At the PET-MAD-S 1.6 (machine-learned potential) level, Li2HgSnS2Te2 (space group C2, #5) shows a bulk modulus B_0 of 31 GPa.